DFT results

RPBE gives H interstitial solute at the (011) TB in MnP-type NiSi (area per solute atom of 0.66 nm²) (remark: not checked against measurements) a segregation energy at the most stable site, relative to an interstitial site in bulk NiSi (negative = favourable) of -0.11 eV.
r2SCAN+rVV10 predicts that interstitial C at the coincidence interface of Pnma NiSi(010) with two sheets of graphene (most stable interstitial site, one solute atom per 1.13 nm², matched at 4:21 surface cells, rotated by 12.6°, graphene strained by 2.4% and 1%) (remark: not checked against measurements; an idealized interface, with no sites tried inside the graphene) has a solute segregation energy from a bulk interstitial position in NiSi (negative for binding) of -2.59 eV.